Simulation summary

ordered Mg0.75Cd0.25Te [P-43m], Na_i, atomically ordered alloy
functional: DD-RSH-CAM
remark: the carriers may be the host's own; a lower state may be missing; a further charge may be stable; this method missed its lab check
only stable charge: 1 e

TaN [P-6m2], S trapped at a vacancy of N, S next to 6 Ta and 8 N
functional: DFT (r2SCAN)
remark: rough, from a coarse k-mesh
relaxation volume: 9.0 Å³